First-principles data

MACE-MPA-0 (machine-learned potential) run on YSc4AlN6 (P4mm, No. 99) finished: lowest zone-centre optic mode frequency (negative when imaginary) = -260.8 cm^-1
PBE run on dicobalt phosphide (Fm-3m, No. 225), at the lattice parameters of Ir2P finished: lowest zone-centre optic mode frequency (negative when imaginary) = 175.1 cm^-1
PBEsol run on α-Al2O3 (R-3c), at 3 GPa finished: lowest zone-centre optic mode frequency (negative when imaginary) = 306.8 cm^-1, direction-averaged optical dielectric constant = 3.252; vs experimental value: Al2O3 (R-3c) at ambient pressure: electronic permittivity = 3.1 (single crystal, 300 K)
EAM (force field) run on Mg3Ag13 (P4mm, No. 99) finished: lowest zone-centre optic mode frequency (negative when imaginary) = 38.46 cm^-1
SevenNet-l3i5 (machine-learned potential) run on LaLuAl2O6 (Fm-3m, No. 225) finished: lowest zone-centre optic mode frequency (negative when imaginary) = -264.8 cm^-1
LDA run on alpha-tantalum hemicarbide finished: lowest zone-centre optic mode frequency (negative when imaginary) = 131.4 cm^-1
PBE run on GeTiO3 (Amm2) finished: lowest zone-centre optic mode frequency (negative when imaginary) = -167.2 cm^-1
optB88-vdW run on Al2NP (P-6m2) finished: lowest zone-centre optic mode frequency (negative when imaginary) = -269.4 cm^-1
PBEsol run on Li2AgHF2 (P-3m1) finished: lowest zone-centre optic mode frequency (negative when imaginary) = 41.29 cm^-1
PBEsol run on InAlO3 (R32, No. 155) finished: lowest zone-centre optic mode frequency (negative when imaginary) = 149.2 cm^-1
MACE-MPA-0 (machine-learned potential) run on Zr2NbSnTe8 (P2/m) (remark: doubtful: it relaxed to a cell whose proportions differ from the given one's by over 8%) finished: lowest zone-centre optic mode frequency (negative when imaginary) = -32.06 cm^-1
r²SCAN run on HfZrO4 (P-4m2), -1.5% biaxial strain in the (001) plane finished: lowest zone-centre optic mode frequency (negative when imaginary) = 109.1 cm^-1